wolframite-type InVO4 [P2/c]; PBEsol; theoretical max. energy gap near E_F 1.663 eV; theoretical energy of the lowest unoccupied state relative to the highest occupied state 1.663 eV